Q: What does binary-encounter-Bethe (BEB) theory on G0W0 levels//ωB97X-D3(BJ) give for gaseous GaMeCl2 (name: dichloro(methyl)gallium) (remark: not checked against measurements)?
A: The total electron-impact ionization cross section at 12 eV is 0.129 Å², the total electron-impact ionization cross section at 15 eV is 1.65 Å², the total electron-impact ionization cross section at 20 eV is 4.77 Å², the total electron-impact ionization cross section at 30 eV is 8.80 Å², the total electron-impact ionization cross section at 50 eV is 11.9 Å² and the total electron-impact ionization cross section at 70 eV is 12.5 Å².

Task: estimate the rev-vdW-DF2 result for the reaction CoCp2* + O* → Co(Cp)* + cyclo[CH(O)CHCHCHCH]* on Co(0001) (remark: this method puts whole depositions too far uphill).
Answer: reaction energy (each species adsorbed separately) -0.43 eV

Q: What does transition-state theory on HSE06-D3(BJ)//r²SCAN+rVV10 give for the reaction H2O(g) + H* → OH* + H2(g) (exchange with a surface group; the molecule's H atom bonds to the surface group's H atom, and the rest of the molecule stays on the surface) at a surface In atom on H-covered InN(0001) surface (three out of four top-layer atoms carry H, 1.30 nm² simulation cell) (remark: not checked against measurements)?
A: The log10 of the rate of crossing the barrier in s⁻¹ (from the gas at 1 Torr, per free site, 550 °C) is 4.7, the log10 of the rate of crossing the barrier in s⁻¹ (from the gas at 1 Torr, per free site, 700 °C) is 4.5, the log10 of the rate constant of crossing the barrier in s⁻¹ (from the adsorbed state, 400 °C) is 7.6, the log10 of the rate constant of crossing the barrier in s⁻¹ (from the adsorbed state, 550 °C) is 8.5 and the log10 of the rate constant of crossing the barrier in s⁻¹ (from the adsorbed state, 700 °C) is 9.2.

Task: estimate the DLPNO-CCSD(T)/CBS//B3LYP-D4 plus ωB97M-V/SMD solvation with no outer waters and a literature proton hydration energy result for the deprotonation of [Au(HSO4)(H2O)] to [Au(SO4)(H2O)]⁻ and H⁺ in aqueous solution (ligand, in any protonation state: sulfate) (remark: the same calculation in ωB97M-V/SMD missed its lab check; the method's mean absolute error on like measurements is 4.4 log units).
Answer: pKa at 25 °C -2.0

Q: What does r²SCAN+rVV10 give for initially bare Cu(100), after adsorbing 11.8 S per nm² (1.01 nm² cell) (remark: a rebuilt layer, which a real surface needn't reach; from a provisional projection)?
A: The mean ICOHP of the intact back bonds to Cu before the modification (surface Cu bonded to 1 S of the added atoms) is -0.82 eV and the mean ICOHP of the intact back bonds to Cu after the modification (surface Cu bonded to 1 S of the added atoms) is -0.83 eV.

Task: estimate the DFT-PBEsol result for the band of the antisymmetric Zn-O stretch of O bonded to Mo and three Zn (the lower in wavenumber of 2 such; one mode per cell) at the reacting site after the step MoO2Cl2 → MoO2Cl* + Cl* on uncovered wz-ZnO(10-10) slab (1.3 nm² per periodic cell) (remark: not checked against measurements; the product may have lower forms; less sure, as it couples to atoms that were held).
Answer: infrared intensity (per cell, field normal to the surface) 0.0 km/mol

Q: What does r²SCAN + one-dimensional multiphonon theory with HSE06 coupling give for the C_O–V_O complex in alpha-alumina (total magnetic moment 0 μB for q = +2 and 1 μB for q = +1, metastable configuration at q = +1) (remark: it has rearranged away from the named sites; a lower electronic state was found; the carrier changes its orbital on the way; such values missed their lab check badly, and real capture can be far faster)?
A: The direct multiphonon capture cross-section at 300 K (hole capture at charge +1) is 1.1e-19 cm².

Q: What does DFT-r2SCAN give for Ir hopping between interstitial positions in VN (vanadium nitride) (P-6m2)?
A: The Bader charge of Ir (in the lowest state) is -0.44 e, the magnetic moment of Ir (in the lowest state) is 0 μB, the relaxation volume (in the lowest state) is 25.8 Å³, the shortest Ir-N distance (in the lowest state) is 1.92 Å and the shortest Ir-V distance (in the lowest state) is 2.19 Å.